Computed values

compound & space group & case & method & remark & result \\
\hline
orthorhombic MgZnO$_{2}$ & Pmc2$_{1}$ & point defect W$_\text{Zn}$, ordered alloy & r²SCAN & - & distance between W and its nearest neighbor O in the +4 charge state 1.81 Å; off-center distance of the W dopant, charge state +4 0.27 Å; distance between W and its nearest neighbor O in the +2 charge state 1.94 Å; off-center distance of the W dopant, charge state +2 0.31 Å; distance between W and its nearest neighbor O in the +1 charge state 1.94 Å; off-center distance of the W dopant, charge state +1 0.32 Å \\
AlN & - & Zr$_\text{Al}$-B$_\text{Al}$ pair, charge -1, Cs symmetry, local vibrational mode: the 2nd highest of 2 & HSE06 at r²SCAN's lattice & may lie within the host's longitudinal optical band & harm. freq. 972 cm^-1 \\
bare zinc-blende ZnS(110) & - & Cl atom (in Cl3Si; bonded to Si; one of 2 alike) of reacted SiCl4 (split into Cl3Si (on S and Zn) and Cl (on Zn)), θ = 0.82 nm⁻² & PBEsol ΔSCF on r²SCAN+rVV10 geometries & not checked against measurements; other products may be lower & E$_{B}$(Cl 2p3/2) − E$_{B}$(Cl 2p3/2, Cl bonded to Si in SiCl$_{4}$ gas) -1.64 eV \\
hexagonal Ru & P6$_{3}$/mmc & randomly placed Mn atoms on Ru sites, 12.0 per 100 host sites, ferromagnetic initial configuration & PBEsol & - & smallest nearest-neighbour separation between manganese atoms 2.49 Å; smallest separation between any manganese atom and its nearest ruthenium neighbour 2.51 Å; smallest nearest-neighbour separation between ruthenium atoms 2.54 Å \\
amorphous In2O3 & - & O atom (bonded to 4 In; to 3 In without the defect; 2.65 Å from the defect) at interstitial H (charge -1; as H on metal; nearest metals In at 1.8 Å, In at 2.0 Å, In at 2.9 Å, In at 3.1 Å and In at 3.1 Å) & HSE06 on r²SCAN geometries & such values missed their lab check; a learned potential made the glass; usually not the lowest form at this charge; includes a lasting rearrangement of the glass & ¹⁷O quadrupolar coupling constant C_Q 2.04 MHz \\
otherwise H-covered 3C-SiC(001)-2×1 & - & reaction H(g) + SiH3* → SiH2* + H2(g) (abstraction by a radical) at a surface Si atom, a neighbouring Si bears H, 1.52 nm² cell & r²SCAN+rVV10 & - & ZPE(separated products) − ZPE(separated reactants) 0.02 eV \\
Te-doped GaSb (F-43m, 5.5×10²⁰ cm⁻³, 3.12% of Sb sites substituted) & - & without spin-orbit coupling, r2SCAN+rVV10 cell size and shape kept as before doping, periodically spaced neutral dopants & r²SCAN & not checked against measurements & impurity scattering potential for electrons (rms matrix element times cell volume) at q = 0.89 Å⁻¹ and 0.14 eV from the conduction band edge 61 eV Å³ \\
the aqueous cleavage of the Si-Si bond of SiF3-SiH3 (a cluster model of silicon) by F⁻ with NH4⁺ & - & 3 further explicit waters, etchant at 1 mol/L, its parts already together, associative path & ωB97M-V/SMD//B3LYP-D4 & this method missed its lab check & E(TS4) − E(separated reactants), 2 H transfers -13.5 kJ mol⁻¹; electronic energy ΔE of the product complex referenced to the free reactants -189.3 kJ mol⁻¹ \\
Tl-substituted 4H-SiC (P63mc, dopant concentration 7.6×10²⁰ cm⁻³, 1.56% of C positions) & - & neutral dopant in a periodic supercell, hexagonal site with 4 Si neighbors, undoped r2SCAN lattice parameters, 3m site symmetry, without SOC & HSE06 on r²SCAN geometries & not checked against measurements & computed undoped host band gap 3.136 eV \\
La-doped polar orthorhombic Hf$_{0.25}$Zr$_{0.75}$O$_{2}$ (Pca2₁) with La on 12.5% of cation sites and charge-compensating vacancies on 3.12% of O sites & - & unstressed, disorder represented by a single Zr$_{21}$Hf$_{7}$La$_{4}$O$_{62}$ quasirandom cell & PBEsol & not checked against measurements; the polar phase is strongly distorted & a 5.251 Å; b-axis lattice constant 5.120 Å; unit-cell dimension along the c axis 5.174 Å \\
As at the Σ5 (310)[001] symmetric tilt grain boundary in bcc Mo & - & most stable interstitial site, one solute atom per 0.78 nm² & r²SCAN & this method missed its lab check & segregation energy relative to a substitutional site in bulk Mo (negative = favorable segregation) -0.22 eV \\
theta-Al$_{2}$O$_{3}$ & - & Si$_\text{Al}$-Si$_\text{Al}$ pair, charge -1, spin 1/2, on the Al site with 4 O at a mean 1.77 Å and the Al site with 6 O at a mean 1.93 Å, about Cs symmetry, nucleus: O with 3 Al at 1.77 to 1.82 Å, 3.25 Å from the atom with the most spin & HSE06 & this charge is never the stable one & a$_{iso}$(¹⁷O) -68.0 MHz; anisotropic ¹⁷O hyperfine coupling constant b (A∥ = a + 2b) -7.67 MHz; ¹⁷O quadrupole coupling constant 3.56 MHz; EFG asymmetry parameter η 0.37; Voronoi spin population of the atom 0.056 electrons; atomic s spin population ρ$_{s}$ (PAW sphere) 0.007 electrons \\
splitting of the Si–O linkage of Si(NH$_{2}$)$_{2}$(OH)-OSiH$_{3}$ (a molecular model of silicon oxynitride) by the H$_{2}$F$_{3}$⁻ anion in aqueous media & - & 3 added explicit waters, c(etchant) = 1 mol/L, along the associative path & PBE0-D3(BJ)/SMD//B3LYP-D4 & this method missed its lab check & Gibbs energy ΔG at 25 °C of the third intermediate (an adduct) referenced to infinitely separated reactants -81.4 kJ mol⁻¹; relative Gibbs energy of TS4 (Si-O bond breaking, 25 °C, separated reactants set to zero) 5.6 kJ mol⁻¹; G(product complex) − G(separated reactants) at 25 °C -59.8 kJ mol⁻¹ \\
cubic GaAl$_{3}$P$_{4}$ & P$\bar{4}$3m & point defect Ca$_\text{Ga}$, ordered alloy & DD-RSH-CAM & a lower state may be missing; a further charge may be stable; this method missed its lab check & lowest value of q among the stable charge states -1 e \\
an O vacancy near the interface of amorphous Al2O3 on amorphous SiO2 & - & 5.2 Å into the amorphous Al2O3 from interface 1 & HSE06 & one site in one model; the glass itself may hold the carrier; includes a wider rearrangement of the stack; the carrier is trapped on other atoms nearby; this method missed its lab check & (0/-2) charge transition level above the a-Al$_{2}$O$_{3}$ VBM 5.13 eV \\
cubic BN (F-43m) with Si on 1.56% of the N sites (1.3×10²¹ cm⁻³) & - & periodic array of neutral dopants, at the undoped r2SCAN lattice, site symmetry 3m, no spin-orbit coupling & HSE06 on r²SCAN geometries & not checked against measurements; another form is close in energy, and other methods may prefer it & ΔE on doping, lowest split VBM level (majority spin) -0.196 eV; majority-spin spectral weight of the lowest VBM sublevel 82 %; shift of the second-lowest majority-spin VBM-derived level upon doping 1.653 eV; VBM spectral weight in the second lowest of its split levels (majority spin) 9 % \\